First-principles data

We ran PBEsol on SiGe [P63mc] (-1.5% biaxial strain in the (11-20) plane) and found that its strain energy per atom is 5.616 meV/atom and its ⟨σ∥⟩ (tension positive) is -2.695 GPa.

We ran LDA on MgHgZnTe3 (magnesium mercury zinc telluride) [#156] (ε_biax = -3% in the (0001) plane) and found that its strain energy per atom is 14.69 meV/atom and its ⟨σ∥⟩ (tension positive) is -2.554 GPa.

We ran MACE-MPA-0 (machine-learned potential) on ordered RuGe0.5Si0.5 [#123] ((110)-plane biaxial strain: +2%, cell clamped out of plane) and found that its strain energy per atom is 18.24 meV/atom and its ⟨σ∥⟩ (tension positive) is 10.20 GPa.

When MoSSe [#156] (ε_biax = +1% in the (0001) plane) is calculated with GFN1-xTB (tight binding) (remark: doubtful: it relaxed to a cell whose proportions differ from the given one's by over 8%), the strain energy per atom is 1.992 meV/atom and the ⟨σ∥⟩ (tension positive) is 1.626 GPa.

We ran PET-MAD-S 1.6+D3(BJ) (machine-learned potential) on magnesium orthogermanate [#227] ((110)-plane biaxial strain: +2%, cell clamped out of plane) and found that its strain energy per atom is 9.902 meV/atom and its ⟨σ∥⟩ (tension positive) is 7.680 GPa.

We ran PET-OMat-S (machine-learned potential) on ordered Cd0.75Zn0.25Te0.5Se0.5 [#35] (ε_biax = -0.5% in the (010) plane) and found that its strain energy per atom is 0.350 meV/atom and its ⟨σ∥⟩ (tension positive) is -0.361 GPa.

When a sheet of Cr4S3OBr4 (+1% biaxial strain in its plane) is calculated with PET-OMat-S (machine-learned potential), the strain energy per atom is 1.721 meV/atom and the mean in-plane 2D stress (positive = tensile) is 0.983 N/m.

We ran r2SCAN+D3(BJ)-ATM on ordered Ga0.25Al0.75As [#38] (+1.5% [100] uniaxial strain) and found that its strain energy per atom is 1.854 meV/atom and its uniaxial tensile stress (negative in compression) is 1.746 GPa.